Computed values

1. cubic SnPb3Se4 (#221), V_Pb⁰ defect, 32-atom cell: PBEsol mean outward shift of the defect site's first shell of neighbours -0.001 Å, largest shift of a host atom 0.079 Å
2. orthorhombic Co3NiSi8 (#65), V_Co⁰ defect (site 1 of 2), 24-atom cell: PBEsol mean outward shift of the defect site's first shell of neighbours -0.032 Å, largest shift of a host atom 0.051 Å
3. TiTa3Nb2C3 (Cm), neutral Ta vacancy (site 3 of 3), 27-atom cell: r2SCAN mean outward shift of the defect site's first shell of neighbours 0.095 Å, largest shift of a host atom 0.106 Å
4. trigonal TiNb3Al2C2 (#156), V_C⁰ defect (next to 3 Nb and 3 Ti), 32-atom cell: PBE mean outward shift of the defect site's first shell of neighbours 0.042 Å, largest shift of a host atom 0.056 Å
5. MgZnO2 (Cm), neutral Mg vacancy, under -2% of biaxial strain in the (10-10) plane, 32-atom cell: PBE mean outward shift of the defect site's first shell of neighbours 0.216 Å, largest shift of a host atom 0.262 Å
6. orthorhombic barium titanate, V_Ti⁰ defect, under -2.4% of biaxial strain in the (001) plane, 30-atom cell: PBEsol mean outward shift of the defect site's first shell of neighbours 0.162 Å, largest shift of a host atom 0.276 Å
7. Zn2SeTe (R3m), neutral Zn vacancy (next to 3 Se and 1 Te), 28-atom cell: r2SCAN mean outward shift of the defect site's first shell of neighbours -0.046 Å, largest shift of a host atom 0.220 Å
8. 8H-zinc sulfide (#186), V_S⁰ defect (site 3 of 4), 48-atom cell: PBEsol mean outward shift of the defect site's first shell of neighbours -0.287 Å, largest shift of a host atom 0.553 Å
9. tetragonal zirconium silicon sulfide (#129), V_Si⁰ defect, 24-atom cell: r2SCAN mean outward shift of the defect site's first shell of neighbours -0.001 Å, largest shift of a host atom 0.075 Å
10. HgCd3S3Se (P3m1), neutral Cd vacancy (next to 4 S), 32-atom cell: r2SCAN mean outward shift of the defect site's first shell of neighbours -0.052 Å, largest shift of a host atom 0.152 Å
11. Ag3In2BiO6 (C2/m), neutral Ag vacancy (site 2 of 2), 36-atom cell: PBEsol mean outward shift of the defect site's first shell of neighbours 0.077 Å, largest shift of a host atom 0.149 Å
12. hexagonal ordered Mg0.625Hg0.375 (#193), V_Hg⁰ defect, 32-atom cell: r2SCAN mean outward shift of the defect site's first shell of neighbours -0.028 Å, largest shift of a host atom 0.133 Å
13. CsCl-type RuSi (Pm-3m), neutral Si vacancy, 32-atom cell: PBEsol mean outward shift of the defect site's first shell of neighbours 0.051 Å, largest shift of a host atom 0.083 Å
14. rhombohedral ordered Ge0.125Si0.875 (#146), V_Si⁰ defect (site 1 of 3), 32-atom cell: PBEsol mean outward shift of the defect site's first shell of neighbours -0.413 Å, largest shift of a host atom 1.211 Å
15. BiSeBr (Pnma), neutral Bi vacancy, 24-atom cell: PBE+D3(BJ) mean outward shift of the defect site's first shell of neighbours -0.348 Å, largest shift of a host atom 1.898 Å
16. orthorhombic sodium metasilicate (#36), V_Na⁰ defect, 36-atom cell: PBEsol mean outward shift of the defect site's first shell of neighbours 0.148 Å, largest shift of a host atom 0.233 Å